Computed values

Ta(CH3)3Cl2 adsorbed on Si-terminated TaSi2(10-12) by optB88-vdW//rev-vdW-DF2 (remark: the same calculation in rev-vdW-DF2 missed its lab check) -> adsorption energy (negative if bound) -1.09 eV, formation energy (against Ta(s), CH4(g), HCl(g) and H2(g)) -0.48 eV
CH3Cl* on Al-terminated RuAl(100) by r2SCAN+rVV10//rev-vdW-DF2 (remark: the same calculation in rev-vdW-DF2 missed its lab check on binding energies) -> harmonic free energy of adsorption at 10 Pa (200 °C) 0.63 eV, harmonic free energy of adsorption at 10 Pa (300 °C) 0.83 eV, harmonic free energy of adsorption at 10 Pa (400 °C) 1.03 eV
gaseous Zn(NCO)2⁺, doublet, cation of: bis(isocyanato)zinc by ωB97X-D3(BJ) -> shortest Zn-N distance (center to ligand) 1.751 Å, longest Zn-N distance (center to ligand) 1.871 Å, N-Zn-N angle 176 degrees
the gas-phase dissociative electron attachment e⁻ + AlCl(OEt) → AlCl⁻ + OEt by CCSD(T)//ωB97X-D3(BJ) (remark: not checked against measurements; a structure keeps a stray imaginary mode) -> thermochemical threshold energy at 0 K 2.70 eV
m-HfO2, Ru_i, charge +3, spin 1/2, about Ci symmetry, nucleus: Hf with 7 O at 2.03 to 2.22 Å, 3.0 Å from the atom with the most spin, mean of 2 alike by r2SCAN on HSE06 geometries (remark: hardly checked against measurements for such a metal; the isotropic part lacks core polarization) -> isotropic ¹⁷⁷Hf hyperfine coupling a 8.21 MHz, axial ¹⁷⁷Hf hyperfine coupling b (A∥ = a + 2b) 0.44 MHz
gaseous AlCl(NHtBu), name: (tert-butylamido)chloroaluminium by ωB97M-V//ωB97X-D3(BJ) (remark: not checked against measurements) -> vertical ionization energy 7.80 eV, adiabatic ionization energy (the cation is rearranged) 6.41 eV, vertical electron affinity 1.29 eV, adiabatic electron affinity 1.82 eV, anion vertical detachment energy 2.25 eV
orthorhombic NiSi (space group No. 62), freestanding 0.67 nm (010) film, 4 layers of atoms, upper face decorated with ordered hydrogen adatoms at an areal density of 3.5 nm⁻² by r2SCAN meta-GGA -> relaxed interlayer spacing (layers 1 and 2 from the top) 1.524 Å, relaxed interlayer spacing (layers 2 and 3 from the top) 1.662 Å, relaxed interlayer spacing (layers 3 and 4 from the top) 1.574 Å
a 2-atom Ru cluster on Si0.5Ge0.5(100)-(2×1), with one H on each dimer atom, lowest form found, including any reaction with the surface by r2SCAN+rVV10 (remark: this method missed its lab check; an atom lies within the surface; it reacts with the surface, and a lower structure may well be missing) -> binding energy per atom against isolated adatoms (positive if bound) 0.43 eV, energy per atom relative to the bulk metal 2.12 eV, binding energy per atom against free atoms (positive if bound) 4.55 eV
trivalent carbon defect bonded to three silicon atoms near the interface of SiO2 on the polar faces of 4H-SiC, 0.8 Å into the 4H-SiC from interface 2, the C face, (000-1), of 4H-SiC against SiO2, total charge 0, reaction: C-H + H′2 → C-H′ + HH′ by HSE06 hybrid DFT (remark: one path at one site in one model; this method missed its lab check) -> energy of the initial state relative to the neutral passivated site alone and H2 in the gas 0.12 eV, energy of the transition state relative to the neutral passivated site alone and H2 in the gas 3.74 eV, energy of the final state relative to the neutral passivated site alone and H2 in the gas 0.12 eV
Hf0.5Zr0.5O2, polar orthorhombic Pca21 structure, O sublattice 3.12% vacant with no charge compensation, zero pressure, single Hf16Zr16O62 SQS realization, uniform (no nucleation or domain walls) switching via Pbcm with through-plane O displacement past the cations by r2SCAN+rVV10 (remark: not checked against measurements) -> switching barrier 127.4 meV per formula unit, energy of the reversed state relative to the start, with the dopants left in place 0.9 meV per formula unit, spontaneous polarization (half the charge switched along c) 65.5 μC/cm²
GaP (space group F-43m), Ge on Ga's site at the coherent twin boundary on (111), a rotation twin, charge +1 by r2SCAN (VASP) (remark: not checked against measurements; uncertain by about 0.005 eV from the potential step across the fault) -> segregation energy (on the site nearest the fault plane, negative if bound, from the side of the polar fault on which the guest's energy is lower) 0.002 eV, segregation energy (on the lowest site near the fault, negative if bound, from the side of the polar fault on which the guest's energy is lower) -0.005 eV
*Al(N(CH3)2)3 + *Ti(CH3)Cl3 → *Al(N(CH3)2)3Cl + *Ti(CH3)Cl2 step over the Al-terminated γ-TiAl (110) facet by rev-vdW-DF2 (remark: this method puts whole depositions too far uphill) -> reaction energy (each species adsorbed separately) 0.36 eV
clean W(110), reaction MoCl5 → MoCl4* + Cl* at a full inhibitor layer of p-toluidine (bound by toluidine → C7H8N* + ½ H2; 2.0 per nm²), less one molecule per cell,, supercell area of 1.48 nm² by r2SCAN+rVV10 (remark: not checked against measurements; from a constrained structure, not a true saddle) -> transition-state energy (relative to the separated reactants) -7.52 eV, activation barrier (from the adsorbed state) 0.15 eV, shift of the transition-state energy by the inhibitor (inhibited less uninhibited surface, each at its best site) -0.76 eV
Br-terminated Ge(100)-(2×1) (one Br per dimer atom), etch step (*Ge)2GeBr2 + HBr(g) → (*Ge)GeBr3 + *GeH (HBr breaking the Ge-Ge back bond; once the site has reacted with 1 Br2), in-plane cell area of 1.28 nm² by RPBE//r2SCAN+rVV10 (remark: r2SCAN+rVV10 missed its lab check on barriers; includes the strain of a crowded layer; one ligand starts as a bridge to another atom; other bonds change too) -> activation barrier (from the adsorbed state) 2.60 eV, transition-state energy (relative to the separated reactants) 2.62 eV, reverse barrier 0.45 eV
gas-phase reaction TiH(OEt)3 → Ti(OEt)2 + EtOH by transition-state theory on PBE0-D3(BJ) (remark: not checked against measurements; the saddle lies below the separated products; the products need a change of spin) -> log10 of the high-pressure rate constant in s⁻¹ (200 °C) -12.5, log10 of the high-pressure rate constant in s⁻¹ (300 °C) -7.9, log10 of the high-pressure rate constant in s⁻¹ (400 °C) -4.7
amorphous SiOCN with 11% H (modelled as Si40O40N18C10H14), reaction Si-C + NH3 → Si-NH2 + H-C of one molecule with one Si-C bond, at one 1.98 Å bond picked for a low transition state and for a low product, with the attacked Si bonded to 2 O, 1 N and 1 C, and the leaving C to 2 H and 2 Si at angles of 97°, 109° and 140° to the bond by r2SCAN+rVV10 (remark: the glass is a bond-switching model; other bonds change too) -> zero-point correction to the energy of the molecule beside the bond before it reacts (relative to the free gas and the empty glass) 0.16 eV
bare Ru(0001), reaction [C2H3O2]* + Hf(NMe2)4 → NMe2* + [C2H3O2]Hf(NMe2)3* (Hf(NMe2)4 = tetrakis(dimethylamido)hafnium) at a full inhibitor layer of acetic acid (bound by AcOH → C2H3O2* + ½ H2; 7.6 per nm²), 1.57 nm² cell, gas at 10 Pa by transition-state theory on r2SCAN+rVV10 (remark: not checked against measurements; from a constrained structure, not a true saddle; with estimated vibrations) -> log10 of the prefactor of the reaction from the adsorbed state in s⁻¹ (250 °C) 8.6, log10 of the rate constant of the reaction from the adsorbed state in s⁻¹ (250 °C) -35.7
Ti2Rh (space group I4/mmm), (110) top surface, current in that plane and perpendicular to [1-10], single crystal with fully diffuse surfaces by r2SCAN + a Boltzmann size-effect model (remark: not checked against measurements; its bulk resistivity comes from a calculation that missed its lab check) -> square-wire resistivity at 295 K (5 nm wide) 72.5 μΩ cm, square-wire resistivity at 295 K (10 nm wide) 43.4 μΩ cm, square-wire resistivity at 295 K (20 nm wide) 28.6 μΩ cm
a-In-Ga-O (cation ratio In:Ga = 1:2), O atom (bonded to 2 In and 1 Ga; 2.76 Å from the defect) at an O vacancy holding two H (charge 0; as two H on metals; the missing O was bonded to 1 In and 2 Ga; nearest metals Ga at 1.9 Å, In at 2.4 Å, In at 3.1 Å, Ga at 3.3 Å and Ga at 3.4 Å) by r2SCAN meta-GGA (remark: such values missed their lab check; a learned potential made the glass; includes a lasting rearrangement of the glass) -> quadrupole coupling C_Q of ¹⁷O 6.49 MHz, field-gradient asymmetry η 0.48
a-InGaZnO (In:Ga:Zn = 2:2:1), Ga atom (bonded to 5 O; to 4 O without the defect; 2.38 Å from the defect) at interstitial H (charge -1; as a hydroxyl; nearest metals Ga at 2.4 Å, In at 2.6 Å, In at 2.7 Å, In at 3.2 Å and In at 3.2 Å) by LAK on r2SCAN geometries (remark: such values missed their lab check; a learned potential made the glass; metals trap two of the electrons, and in HSE06 such forms are almost never as stable as charge +1; includes a lasting rearrangement of the glass; the sign means little, as η is near 1) -> quadrupole coupling C_Q of ⁷¹Ga -11.5 MHz
cubic Sc2O3 (space group Ia-3), S on O's site by G0W0 from r2SCAN + r2SCAN relaxation energies (remark: an unsure finite-size correction; the host's gap may be too narrow; not converged with the cell's size; not checked against measurements) -> transition level above valence band (+6/+4) 0.94 eV
bond scission in SiI2CH3* yielding SiICH3* + I* on Si-terminated TiSi(210) (axes chosen so that b < c < a) by optB88-vdW//rev-vdW-DF2 (remark: not checked against measurements) -> reaction energy (each species adsorbed separately) 0.06 eV
SiCl2N(CH3)2(ads) → SiClN(CH3)2(ads) + Cl(ads) on Si-terminated NbSi2(10-12) by harmonic transition-state theory on optB88-vdW//rev-vdW-DF2 (remark: the same calculation in rev-vdW-DF2 missed its lab check on barriers) -> log10 of the forward rate constant in s⁻¹ (200 °C) 7.1, log10 of the forward rate constant in s⁻¹ (300 °C) 8.1, log10 of the forward rate constant in s⁻¹ (400 °C) 8.9, log10 of the backward rate constant in s⁻¹ (300 °C, per site at unit coverages) 6.1
krypton–technetium neutral-atom pair in isolation, lowest state found, referenced to the free atoms by scalar-relativistic r2SCAN (remark: not checked against measurements; r2SCAN's free Tc atom has a configuration that isn't the lowest in CCSD(T)) -> interaction energy (2.8 Å apart) 0.184 eV, interaction energy (3 Å apart) 0.079 eV
O3≡Si• dangling bond near the SiO2/Si0.75Ge0.25(001) interface, with the Si0.75Ge0.25 pseudomorphically strained to Si, 3.6 Å into the amorphous SiO2 from interface 2, total charge 0, reaction: Si• + HCl → Si-Cl + H by r2SCAN+rVV10 (remark: one path at one site in one model; the released atom ends up bonded, not free; an end point may not be fully relaxed; the path dips below its start; not checked against measurements) -> energy of the initial state relative to the neutral dangling bond alone and HCl in the gas -0.50 eV
W-segregated Ru(0001)/TaN(0001) coincidence interface, with TaN in the WC prototype and Ta-terminated, 1 solute per 1.01 nm², 16:13 surface unit cell match, twist angle 13.9°, TaN strain 2.2% and 2.2% by RPBE (remark: the same calculation in r2SCAN missed its lab check; an idealized interface, with no sites tried inside the TaN; the conductor would break within itself first) -> Rice-Wang change in the work of separation per solute atom (negative if embrittling) (solute on the Ru fracture surface) -0.30 eV
SiH3N(C(CH3)(NCH3))(CH3) adsorbed on Sc/Si-terminated ScSi(010) (axes c < a < b) by optB88-vdW//rev-vdW-DF2 (remark: the same calculation in rev-vdW-DF2 missed its lab check on binding energies) -> harmonic free energy of adsorption at 10 Pa (200 °C) -0.93 eV, harmonic free energy of adsorption at 10 Pa (300 °C) -0.60 eV, harmonic free energy of adsorption at 10 Pa (400 °C) -0.27 eV
orthorhombic ZrSi (space group No. 63), Zr_i, non-split, open-site interstitial, lowest E_f of those found by r2SCAN meta-GGA -> relaxation volume (96-site supercell) 32.0 Å³, Bader charge of the interstitial Zr atom 0.37 e
hydroxylated m-ZrO2(-111) slab carrying 4.5 bridging OH per nm², reaction O-H* + HfCl4 → O-HfCl3* + HCl at a full inhibitor layer of acetylacetone (enol) (bound by Hacac + OH* → C5H7O2* + H2O; 3.0 per nm²), less one molecule per cell,, 1.33 nm² supercell, gas pressure 10 Pa by transition-state theory on optB88-vdW//r2SCAN+rVV10 (remark: not checked against measurements; a lower path may exist; from a constrained structure, not a true saddle; the reference layer relaxed to a lower form; the top may be a constrained point on the way into the layer; with estimated vibrations) -> log10 of the net rate per site in s⁻¹, ignoring competing reactions (150 °C) 4.1, log10 of the net rate per site in s⁻¹, ignoring competing reactions (250 °C) 4.1, log10 of the net rate per site in s⁻¹, ignoring competing reactions (350 °C) 4.1
RuCl4 + BH3 → RuHCl3 + BH2Cl (gas-phase ligand exchange) by PW6B95-D3(BJ)//ωB97X-D3(BJ) (remark: not checked against measurements; a ground state's spin is unsure) -> transition-state enthalpy at 298 K (relative to the separated reactants, singlet path, step 2 of 2) -97.7 kJ/mol
anatase TiO2 (space group No. 141), Cu_Ti, charge +1, spin 2, about Cs symmetry, nucleus: Cu with 6 O at 1.94 to 2.04 Å, part of the defect and with the most spin by r2SCAN on HSE06 geometries (remark: not checked against measurements; a lower, rearranged state exists) -> quadrupole coupling eQVzz/h of ⁶³Cu -1.72 MHz
surface reaction CH2C(O)CHC(CH)O(ads) + O(ads) → CH2C(O)CHC(C)O(ads) + OH(ads) on Mo(321) by harmonic transition-state theory on rev-vdW-DF2 (remark: this method missed its lab check on barriers) -> log10 of the forward rate constant in s⁻¹ (200 °C, per site at unit coverages) 1.5, log10 of the forward rate constant in s⁻¹ (300 °C, per site at unit coverages) 3.5, log10 of the forward rate constant in s⁻¹ (400 °C, per site at unit coverages) 5.0, log10 of the backward rate constant in s⁻¹ (300 °C, per site at unit coverages) 4.8